{"compound": "Ca6AgAu3", "space_group": "P21/m", "method": "r2SCAN meta-GGA", "bare plasma frequency ωpl [eV]": 2.48, "root-mean-square Fermi velocity [×10⁵ m/s]": 3.17, "resistivity–mean free path product (ρλ) [×10⁻¹⁶ Ω m²]": 27.3, "plasma frequency along the direction where it is lowest [eV]": 2.27, "plasma frequency along the direction where it is highest [eV]": 2.76, "ρλ product along the best axis [×10⁻¹⁶ Ω m²]": 22.0}
{"compound": "YPtAs", "space_group": "#194", "method": "r2SCAN meta-GGA", "bare plasma frequency ωpl [eV]": 3.00, "root-mean-square Fermi velocity [×10⁵ m/s]": 5.39, "resistivity–mean free path product (ρλ) [×10⁻¹⁶ Ω m²]": 31.3, "plasma frequency along the direction where it is lowest [eV]": 2.74, "plasma frequency along the direction where it is highest [eV]": 3.46, "ρλ product along the best axis [×10⁻¹⁶ Ω m²]": 20.6}
{"compound": "Ti3Pd7", "space_group": "#12", "method": "r2SCAN meta-GGA", "bare plasma frequency ωpl [eV]": 2.07, "root-mean-square Fermi velocity [×10⁵ m/s]": 2.00, "resistivity–mean free path product (ρλ) [×10⁻¹⁶ Ω m²]": 29.5, "plasma frequency along the direction where it is lowest [eV]": 1.72, "plasma frequency along the direction where it is highest [eV]": 2.43, "ρλ product along the best axis [×10⁻¹⁶ Ω m²]": 23.5}
{"compound": "Ta6NbPt", "space_group": "#38", "method": "r2SCAN meta-GGA", "bare plasma frequency ωpl [eV]": 4.81, "root-mean-square Fermi velocity [×10⁵ m/s]": 4.31, "resistivity–mean free path product (ρλ) [×10⁻¹⁶ Ω m²]": 10.5, "plasma frequency along the direction where it is lowest [eV]": 4.09, "plasma frequency along the direction where it is highest [eV]": 5.48, "ρλ product along the best axis [×10⁻¹⁶ Ω m²]": 8.46}
{"compound": "Ru2Rh3Pt", "space_group": "#63", "method": "r2SCAN meta-GGA", "bare plasma frequency ωpl [eV]": 5.77, "root-mean-square Fermi velocity [×10⁵ m/s]": 4.04, "resistivity–mean free path product (ρλ) [×10⁻¹⁶ Ω m²]": 6.46, "plasma frequency along the direction where it is lowest [eV]": 4.75, "plasma frequency along the direction where it is highest [eV]": 6.82, "ρλ product along the best axis [×10⁻¹⁶ Ω m²]": 4.65}
{"compound": "ScRuP", "space_group": "#62", "method": "r2SCAN meta-GGA", "bare plasma frequency ωpl [eV]": 2.30, "root-mean-square Fermi velocity [×10⁵ m/s]": 3.01, "resistivity–mean free path product (ρλ) [×10⁻¹⁶ Ω m²]": 28.6, "plasma frequency along the direction where it is lowest [eV]": 2.04, "plasma frequency along the direction where it is highest [eV]": 2.59, "ρλ product along the best axis [×10⁻¹⁶ Ω m²]": 23.1}
{"compound": "HoRh3B", "space_group": "Pm-3m", "method": "r2SCAN meta-GGA", "bare plasma frequency ωpl [eV]": 3.59, "root-mean-square Fermi velocity [×10⁵ m/s]": 3.39, "resistivity–mean free path product (ρλ) [×10⁻¹⁶ Ω m²]": 14.6, "transport spin polarization [%]": -28}
{"compound": "alpha-Mn-type Hf5Re24", "method": "r2SCAN meta-GGA", "bare plasma frequency ωpl [eV]": 1.74, "root-mean-square Fermi velocity [×10⁵ m/s]": 1.52, "resistivity–mean free path product (ρλ) [×10⁻¹⁶ Ω m²]": 26.6}
{"compound": "Sr2Mg3InSn4", "space_group": "P-4m2", "method": "r2SCAN meta-GGA", "bare plasma frequency ωpl [eV]": 4.30, "root-mean-square Fermi velocity [×10⁵ m/s]": 10.3, "resistivity–mean free path product (ρλ) [×10⁻¹⁶ Ω m²]": 31.6, "plasma frequency along the direction where it is lowest [eV]": 0.51, "plasma frequency along the direction where it is highest [eV]": 5.25, "ρλ product along the best axis [×10⁻¹⁶ Ω m²]": 21.3}
{"compound": "Ca2Pd4Sn3Sb", "space_group": "#115", "method": "r2SCAN meta-GGA", "bare plasma frequency ωpl [eV]": 4.66, "root-mean-square Fermi velocity [×10⁵ m/s]": 6.68, "resistivity–mean free path product (ρλ) [×10⁻¹⁶ Ω m²]": 16.1, "plasma frequency along the direction where it is lowest [eV]": 2.68, "plasma frequency along the direction where it is highest [eV]": 5.39, "ρλ product along the best axis [×10⁻¹⁶ Ω m²]": 11.9}
{"compound": "Pd2AgAl3", "space_group": "#123", "method": "r2SCAN meta-GGA", "bare plasma frequency ωpl [eV]": 7.26, "root-mean-square Fermi velocity [×10⁵ m/s]": 11.2, "resistivity–mean free path product (ρλ) [×10⁻¹⁶ Ω m²]": 10.8, "plasma frequency along the direction where it is lowest [eV]": 6.79, "plasma frequency along the direction where it is highest [eV]": 7.48, "ρλ product along the best axis [×10⁻¹⁶ Ω m²]": 10.2}
{"compound": "ScCoRu", "space_group": "#74", "method": "r2SCAN meta-GGA", "bare plasma frequency ωpl [eV]": 3.77, "root-mean-square Fermi velocity [×10⁵ m/s]": 4.17, "resistivity–mean free path product (ρλ) [×10⁻¹⁶ Ω m²]": 15.4, "plasma frequency along the direction where it is lowest [eV]": 2.97, "plasma frequency along the direction where it is highest [eV]": 4.28, "ρλ product along the best axis [×10⁻¹⁶ Ω m²]": 12.1}